Simulation summary

Crystal	System	Method	Remark	Change in the Fermi level's distance below the VBM on including SOC (rigid bands of the undoped host holding as many holes) [eV]
SiGe (F-43m) with a substitutional cadmium concentration of 1.5×10²¹ cm⁻³ (6.25% of the silicon sublattice)	ordered alloy, periodically repeated neutral dopants, lattice constants fixed at the undoped r2SCAN values	r²SCAN	not checked against measurements	0.057